First-principles data

Task: estimate the HSEsol result for intermetallic MgAuPtAl (F-43m) (in the unit cell of MgRhPtAl).
Answer: density of states within about 0.2 eV of the Fermi level 0.220 states/eV per atom and mean Fermi velocity 14.13 10⁵ m/s

Task: estimate the hybrid DFT (HSE06) result for LiCuSc2Se4 (I-42m) (remark: without LO-TO splitting).
Answer: highest zone-center phonon 313 cm⁻¹

Q: What does DFT (LDA) give for CuScGeS4 (I-4)?
A: The electron effective mass is 0.99 electron masses.

Q: What does PET-MAD-S 1.6 (machine-learned potential) give for CdZn3S3Se (R3m) (under +3% shear between [0001] and [11-20])?
A: The energy relative to the unstrained cell is 1.205 meV/atom and the shear stress is 0.622 GPa.

Q: What does DFT (LDA) give for Sc2HfCu (P4/mmm)?
A: The density of states within about 0.2 eV of the Fermi level is 1.081 states/eV per atom and the mean Fermi velocity is 2.678 10⁵ m/s.

Q: What does PET-OMat-S (machine-learned potential) give for Ta2SiP (P4mm)?
A: The formation energy is -0.46 eV per atom.

Task: estimate the PET-OMat-S (machine-learned potential) result for TiPt3S6Te2 (P3m1) (remark: doubtful: it includes the strain energy of another functional's geometry).
Answer: formation energy -0.18 eV per atom

Task: estimate the rMS-RPBEl result for Cs2SeF2Br4 (I4/mmm).
Answer: formation energy -1.32 eV per atom

Task: estimate the DFT (r2SCAN) result for intermetallic MnCo2Pd (P4mm) (remark: doubtful: it relaxed to a cell whose proportions differ from the given one's by over 8%).
Answer: lowest optical phonon at the zone centre (negative if imaginary) 136.6 cm⁻¹

Task: estimate the r2SCAN+D3(BJ) result for Ti4AsPS4 (P2/m).
Answer: mean distance from P to its 6 nearest neighbours 2.489 Å and mean distance from As to its 6 nearest neighbours 2.554 Å

Task: estimate the MACE-MPA-0 (machine-learned potential) result for intermetallic CoNi2Ga (P4/mmm) (remark: without LO-TO splitting).
Answer: highest zone-center phonon 249 cm⁻¹

Task: estimate the DFT (r2SCAN) result for intermetallic HfTaPt10 (C2/m).
Answer: density 20.35 g/cm³, mean distance to the nearest neighbour 2.750 Å, lattice constant a 7.896 Å, lattice constant b 8.041 Å, lattice constant c 6.258 Å and β of the conventional cell 108.4 °

Task: estimate the hybrid DFT (HSE06) result for intermetallic NbWMo2 (F-43m).
Answer: calculated band gap 0.00 eV

Task: estimate the MS0 result for KCl2 (potassium chloride) (C2/m).
Answer: calculated band gap 3.20 eV

Task: estimate the DFT (PBEsol) result for Au6Sn2Bi3Sb (gold tin bismuth antimonide) (Amm2).
Answer: formation energy -0.05 eV per atom

Q: What does PET-MAD-S 1.6 (machine-learned potential) give for InGaAl3P5 (indium gallium aluminum phosphide) (R3m)?
A: The volume is 21.5 Å³ per atom.